Simulation summary

Calculations on monolayer SnS in the SnS-type structure (biaxially strained by +2%, homogeneous polarization reversal with the lattice clamped) with PBEsol (remark: not checked against measurements) yield a transition barrier between opposite polarization states of 6.96 meV per 4-atom cell.
With r²SCAN+rVV10, we obtain for single-layer SnTe with the SnS-type structure (biaxially strained by -2%, homogeneous polarization reversal with the lattice clamped) (remark: not checked against measurements) a transition barrier between opposite polarization states of 1.43 meV per 4-atom cell.